Computed values

With transition-state theory on RPBE//r2SCAN+rVV10, we obtain for the reaction F* + H* → HF(g) (recombinative desorption) at facing atoms of two dimer rows (Ge-F and Ge-H) on Ge(001) 2×1 surface without co-adsorbates (2.56 nm² cell) (remark: r2SCAN+rVV10 missed its lab check on barriers) a log10[k(300 °C)/s⁻¹] of 0.6, a log10[k(400 °C)/s⁻¹] of 2.5 and a log10[k(500 °C)/s⁻¹] of 3.9.

With transition-state theory on HSE06-D3(BJ)//r2SCAN+rVV10, we obtain for the etch step (*O)3SiF + HF(g) + HF(g) → (*O)2SiF2 + *OH + HF(g) (HF breaking the Si-O back bond, with a second HF as the proton's relay) on a-SiO2 with 4.1 F atoms/nm² (at the Si that starts bonded to F at 1.56, O at 1.61, O at 1.62 and O at 1.64 Å, whose 1.64 Å bond breaks, 1.45 nm² cell) (remark: r2SCAN+rVV10 missed its lab check on barriers; one patch of a glass that a learned potential made; one site of one small amorphous model; the surface is metastable, as it has a lower form) a log10 of the rate constant in s⁻¹ for passage from the adsorbed state through the TS at 25 °C of -3.0, a log10 of the rate constant in s⁻¹ for passage from the adsorbed state through the TS at 250 °C of 3.4 and a log10 of the rate constant in s⁻¹ for passage from the adsorbed state through the TS at 600 °C of 6.7.